| formula | symmetry | theory | superconducting transition temperature for μ* = 0.10 [K] | superconducting transition temperature for μ* = 0.16 [K] |
|---|---|---|---|---|
| CuMg2 | Fddd | DFT (r2SCAN) | 0.00 | 0.00 |
| Ba2Mg17 | R-3m | DFT (r2SCAN) | 0.36 | 0.00 |
| ScSn2 | I41/amd | DFT (r2SCAN) | 1.9 | 0.60 |
| C12Rh5Y8 | C2/m | DFT-PBEsol | 1.1 | 0.32 |
| Ba4Ga3Pt | Pmm2 | PBEsol+SOC | 3.5 | 2.1 |
| MoRu7 | P-6m2 | DFT (r2SCAN) | 4.1 | 1.4 |
| GePdSc | P-62m | DFT (r2SCAN) | 3.7 | 1.7 |
| MoPt2-type Pt2W | - | DFT (r2SCAN) | 2.2 | 0.71 |